With DFT (LDA), we obtain for Sc6Sn2O [Fm-3m] an average volume per atom of 18.6 Å³ per atom.

Calculations on double perovskite Ba2ScNbO6 [Fm-3m] (at 4 GPa) with DFT (r2SCAN) yield an average volume per atom of 13.7 Å³ per atom.

With DFT-PBEsol, we obtain for LiScS2 [P-3m1] an average volume per atom of 17.4 Å³ per atom.

Calculations on GaBrI2 [P-1] (at 8 GPa) with rVV10 yield an average volume per atom of 28.2 Å³ per atom.